Calculated properties

PBEsol ΔSCF on r²SCAN+rVV10 geometries predicts that a surface N atom (bonded to H and Si, and to Hf of the adsorbate; donating an H bond to N; level with the adsorbate-free surface's top heavy atom) beside the adsorbed product of the step N-H* + Hf(NMe2)4 → N-Hf(NMe2)3* + HNMe2 on β-Si3N4 (10-10) with surface densities of 4.5 nm⁻² for NH2 and 4.5 nm⁻² for NH (0.76 nm⁻² coverage) (remark: its lab check passed, but had no case like this; the product may have lower forms) has a N 1s core-level binding energy (CLBE, from the surface's pre-adsorption vacuum level, aligned to one measured peak) of 400.73 eV and a N 1s relative binding energy (substrate line set to zero) of -0.74 eV. PBEsol ΔSCF on r²SCAN+rVV10 geometries predicts that an N atom (in C6H18N3O3Sn; bonded to 2 C and Sn; accepting an H bond from O; one of 3 alike) of the adsorbed product of the step O-Sn(NMe2)3* + O3 → O-Sn(NMe2)2(NMeCH2-OOOH)* (earlier: Sn(NMe2)4 binds at O-H and loses NMe2 as HNMe2) on α-cristobalite SiO2(101) with 4.9 single silanols per nm² (coverage 0.61 per nm²) (remark: its lab check passed, but had no case like this; the product may have lower forms) has a N 1s core-level binding energy (CLBE, from the surface's pre-adsorption vacuum level, aligned to one measured peak) of 404.70 eV.